Simulation summary

According to vdW-DF-C09, AlIn2Se3 (#1) (remark: doubtful: it includes the strain energy of another functional's geometry) has a formation energy per atom of -0.58 eV atom⁻¹.

According to r2SCAN, tantalum at the zirconium position (site 1 of 3) in Zr5Ga2C3 (#12) (site fraction 1/15) has a cell parameter a of 5.763 Å, a b-axis lattice constant of 3.326 Å, a c lattice constant of 16.84 Å, a mean dopant–neighbour distance over the 6 closest atoms of 2.320 Å and a volumetric strain based on volume per atom of -1.315 %.